DFT results

With r2SCAN+rVV10 and r2SCAN, we obtain for BaYAgSe2S (#63) a mean polar LO phonon energy of 26 meV.

Calculations on TlAgV2O6 (#15) with r2SCAN yield a mean polar LO phonon energy of 34 meV.

Calculations on MgSb4Te7 (#164) with r2SCAN+rVV10 and r2SCAN yield a mean polar LO phonon energy of 17 meV.

With r2SCAN+rVV10 and r2SCAN, we obtain for W3MoTe4Se4 (P3m1) a mean polar LO phonon energy of 29 meV.

With r2SCAN, we obtain for ordered Cd0.25Zn0.75O (#156) a mean polar LO phonon energy of 63 meV.

Calculations on CaLaAsSe (#160) with r2SCAN+rVV10 and r2SCAN yield a mean polar LO phonon energy of 27 meV.

Calculations on ordered MgTe0.8S0.2 (#156) with r2SCAN+rVV10 and r2SCAN yield a mean polar LO phonon energy of 37 meV.

With r2SCAN, we obtain for ZnAl2O4 spinel (Fd-3m) a mean polar LO phonon energy of 93 meV.

With r2SCAN+rVV10 and r2SCAN, we obtain for GeSeS (#14) a mean polar LO phonon energy of 34 meV.

Calculations on Na5NpO6 (#12) with r2SCAN yield a mean polar LO phonon energy of 42 meV.

Calculations on t-lanthanum orthoniobate with r2SCAN yield a mean polar LO phonon energy of 61 meV.

With r2SCAN+rVV10 and r2SCAN, we obtain for NaGaTe2 (#140) a mean polar LO phonon energy of 19 meV.

With r2SCAN, we obtain for Ag2Cu2TiS4 (#121) a mean polar LO phonon energy of 26 meV.

Calculations on ordered WSe1.5S0.5 (#187) with r2SCAN+rVV10 and r2SCAN yield a mean polar LO phonon energy of 32 meV.

Calculations on MgGaAlTe2Se2 (#5) with r2SCAN+rVV10 and r2SCAN yield a mean polar LO phonon energy of 33 meV.

Calculations on SrYAgSeS2 (#63) with r2SCAN yield a mean polar LO phonon energy of 26 meV.

With r2SCAN+rVV10 and r2SCAN, we obtain for AgCN (silver(I) cyanide) (#160) a mean polar LO phonon energy of 21 meV.

Calculations on BaSe (Pm-3m) with r2SCAN+rVV10 and r2SCAN yield a mean polar LO phonon energy of 21 meV.

With r2SCAN, we obtain for Ti(IO3)4 (titanium iodate) (#2) a mean polar LO phonon energy of 57 meV.

With r2SCAN, we obtain for BiTiSbO6 (#149) a mean polar LO phonon energy of 52 meV.